Simulation summary

At the MACE-MPA-0 (machine-learned potential) level, Y2CoRu2 in Immm shows an atomic volume of 19.7 Å³/atom.

At the DFT (PBEsol) level, Ba2GaAgO4 in P4/mmm shows an incompressibility of 96 GPa.

According to rev-vdW-DF2, MoRu3Ni2 in Amm2 (uniaxial strain ∥ [100]: -2%) has a density of states within about 0.2 eV of the Fermi energy of 1.041 states/eV per atom, a strain energy of 6.927 meV/atom and a uniaxial stress (tension positive) of -8.349 GPa.

At the r2SCAN meta-GGA level, ordered LaZn1.5Hg2.5 in C2 shows a crystal density of 10.49 g/cm3, an average nearest-neighbor distance of 2.784 angstrom, a unit-cell edge length a of 11.16 angstrom, a length of lattice vector b of 6.729 angstrom, a unit-cell parameter c of 6.230 angstrom and an angle between the a and c axes of the conventional cell of 90.64 degrees.